DFT results

Q: What does ωB97M-V/SMD//B3LYP-D4 give for the fifth transition state in the aqueous cleavage of the Si-N bond of Si(NH2)2(OH)-NHSiH3 (a cluster model of silicon nitride) by HF with acetic acid (3 further explicit waters, etchant at 1 mol/L, its parts already together, associative path; at this point: 2 H transfers)?
A: The Wiberg bond index of the Si–N bond to the leaving group is 0.56, the charge of the central Si in Knizia's intrinsic atomic orbital scheme is 1.80 e and the charge of the departing N atom in the intrinsic atomic orbital basis is -1.10 e.